1. SiHMe3 adsorbed on fluorinated β-Ga2O3(010), with 2.9 terminal F and 8.7 bridging F per nm², coverage 0.73 per nm², intact: HSE06-D3//r2SCAN+rVV10 (remark: not checked against measurements; the surface is metastable, as it has a lower form; at best metastable, as a reacted form is lower in r2SCAN+rVV10) adsorption energy, defined as E(adsorbate/surface) − E(surface) − E(free adsorbate) -1.16 eV
2. NH<sub>2</sub> adsorbed on dehydrated a-SiO<sub>2</sub> with strained, exposed Si sites and a free OH density of 1.4 nm⁻², molecular adsorbate, areal density 0.69 nm⁻²: HSE06-D3//r2SCAN+rVV10 (remark: the same calculation in r2SCAN+rVV10 missed its lab check; one small patch, and a learned potential made the glass; the surface is metastable, as it has a lower form) adsorption energy, defined as E(adsorbate/surface) − E(surface) − E(free adsorbate) -1.36 eV
3. SiHCl<sub>3</sub> adsorbed on hydroxylated m-ZrO<sub>2</sub>(-111), 4.5 bridging OH nm⁻², molecular adsorbate, areal density 0.75 nm⁻²: ωB97M-V//r2SCAN+rVV10 (remark: not checked against measurements; at best metastable, as a reacted form is lower in r2SCAN+rVV10; a bond of the surface opens) adsorption energy, defined as E(adsorbate/surface) − E(surface) − E(free adsorbate) -2.28 eV
4. InMe3 adsorbed on amorphous Al2O3 with 7.2 F per nm², molecular adsorbate, areal density 0.90 nm⁻²: r2SCAN+rVV10 (remark: not checked against measurements; one small patch, and a learned potential made the glass; the surface is metastable, as it has a lower form; at best metastable, as a reacted form is lower in r2SCAN+rVV10; a bond of the surface opens) adsorption energy, defined as E(adsorbate/surface) − E(surface) − E(free adsorbate) -1.02 eV
5. AlCl3/m-HfO2(001) (clean surface), coverage 0.95 per nm², intact: ωB97M-V//r2SCAN+rVV10 (remark: not checked against measurements; counts from the monomer, though the vapour can be largely dimers; the surface is metastable, as it has a lower form; at best metastable, as a reacted form is lower in r2SCAN+rVV10) adsorption energy, defined as E(adsorbate/surface) − E(surface) − E(free adsorbate) -3.74 eV
6. Ir(acac)(CO)2 adsorbed on Al/Ir-terminated IrAl(110), acac: acetylacetonate: rev-vdW-DF2 (remark: this method missed its lab check) energy of adsorption (negative = exothermic) -2.72 eV, ΔE<sub>form</sub> (ref. Ir(s), CH<sub>4</sub>(g), H<sub>2</sub>O(g), H<sub>2</sub>(g)) 7.02 eV
7. trisilylamine adsorbed on Si(100)-(2×1), with one OH and one H on each dimer, and every OH on the same side of the row, molecular adsorbate, areal density 0.85 nm⁻²: rev-vdW-DF2//r2SCAN+rVV10 (remark: not checked against measurements) adsorption energy, defined as E(adsorbate/surface) − E(surface) − E(free adsorbate) -0.56 eV
8. AlMe3 adsorbed on bare NiAl(110), molecular adsorbate, areal density 1.08 nm⁻²: r2SCAN+rVV10 (remark: this method missed its lab check; counts from the monomer, though the vapour can be largely dimers) adsorption energy, defined as E(adsorbate/surface) − E(surface) − E(free adsorbate) -1.06 eV
9. HfCp(NMe2)3 adsorbed on β-Si3N4(0001) with 6.0 OH and 6.0 NH per nm², molecular adsorbate, areal density 0.67 nm⁻²: HSE06-D3//r2SCAN+rVV10 (remark: not checked against measurements; the surface is metastable, as it has a lower form; at best metastable, as a reacted form is lower in r2SCAN+rVV10) adsorption energy, defined as E(adsorbate/surface) − E(surface) − E(free adsorbate) -1.03 eV
10. W(NtBu)2(NMe2)2 adsorbed on bare TiN(100), molecular adsorbate, areal density 0.56 nm⁻²: r2SCAN+rVV10 (remark: this method missed its lab check) adsorption energy, defined as E(adsorbate/surface) − E(surface) − E(free adsorbate) -3.22 eV
11. HfCp2Me2 adsorbed on bare β-Mo2N(001), coverage 0.69 per nm², intact: vdW-DF2 (remark: the same calculation in r2SCAN+rVV10 missed its lab check; partly dissociated, with a bond stretched by over 18%; the surface is metastable, as it has a lower form) adsorption energy, defined as E(adsorbate/surface) − E(surface) − E(free adsorbate) -0.35 eV
12. C2H2 adsorbed on Rh(111) precovered with 4.0 I per nm², 1.01 nm² cell: RPBE//rev-vdW-DF2 (remark: the same calculation in rev-vdW-DF2 missed its lab check on clean surfaces) energy of adsorption (negative = exothermic) -1.36 eV, ΔΔE_ads vs. clean surface (positive = weaker binding) 0.74 eV
13. acetic acid (CH3COOH) on pristine AlN(10-10), molecular adsorbate, areal density 1.08 nm⁻²: HSE06-D3//r2SCAN+rVV10 (remark: not checked against measurements; at best metastable, as a reacted form is lower in r2SCAN+rVV10) adsorption energy, defined as E(adsorbate/surface) − E(surface) − E(free adsorbate) -2.40 eV
14. AlCl3 on the bare Ge(111) (2×2) adatom–rest-atom surface, coverage 0.60 per nm², intact: r2SCAN+rVV10 (remark: this method missed its lab check; counts from the monomer, though the vapour can be largely dimers) adsorption energy, defined as E(adsorbate/surface) − E(surface) − E(free adsorbate) -1.65 eV
15. TiCl4 adsorbed on fluorinated hexagonal La2O3(0001), with 15.0 F per nm², molecular adsorbate, areal density 0.83 nm⁻²: HSE06-D3//r2SCAN+rVV10 (remark: not checked against measurements; one of several forms of this termination; the surface is metastable, as it has a lower form) adsorption energy, defined as E(adsorbate/surface) − E(surface) − E(free adsorbate) -1.13 eV
16. MoF<sub>3</sub> adsorbed on the Mo(110) surface: rev-vdW-DF2 (remark: this method missed its lab check; some starts fell apart, so it may be short-lived) energy of adsorption (negative = exothermic) -4.28 eV, formation energy E<sub>f</sub> with respect to solid molybdenum and gaseous HF and H<sub>2</sub> -2.77 eV